Computed values

Crystal	System	Functional	Remark	Result
amorphous Al2O3 surface at a coverage of 7.2 F atoms per nm²	surface Al atom (bonded to 4 O and F; 6.3 Å below the adsorbate-free surface's top heavy atom) beside intact adsorbed MgCp2, coverage 0.90 × 10¹⁴ cm⁻²	r2SCAN ΔSCF on r2SCAN+rVV10 geometries	its lab check passed, but had no case like this; one small patch, and a learned potential made the glass; the surface is metastable, as it has a lower form; partly dissociated, with a bond stretched by over 18%; its calibration, in a metal, may not carry over; a bond of the surface opens	BE(Al 2p3/2) relative to E_vac of the surface prior to adsorption (single-line experimental calibration) 80.73 eV
pristine aluminum (111) substrate	surface Al atom (bonded to 9 Al, and to N of the adsorbate; level with the adsorbate-free surface's top heavy atom; one of 3 alike) beside the adsorbed product of the step NH2* → NH* + H* (earlier: NH2 is adsorbed alone), coverage 0.91 × 10¹⁴ cm⁻²	RPBE ΔSCF on r2SCAN+rVV10 geometries	its lab check passed, but had no case like this; the product may have lower forms	Al 2p3/2 BE (vs. E_F, one-point calibration to experiment) 72.92 eV; binding energy offset of the aluminum 2p3/2 photoemission peak from the substrate's own peak 0.28 eV
(0001)-oriented AlN with three-quarters of a monolayer of fluorine atoms, referenced to the topmost aluminum layer	surface Al atom (bonded to 3 N, and to O of the adsorbate; 1.7 Å below the adsorbate-free surface's top heavy atom) beside intact adsorbed EtOH, coverage 1.00 × 10¹⁴ cm⁻²	HSE06 ΔSCF on r2SCAN+rVV10 geometries	its lab check passed, but had no case like this; the slab has an unscreened polarization field; the slab's own field lowers the top's lines by roughly 0.55 eV against the substrate's; its calibration, in a metal, may not carry over; a bond of the surface opens	BE(Al 2p3/2) relative to E_vac of the surface prior to adsorption (single-line experimental calibration) 80.36 eV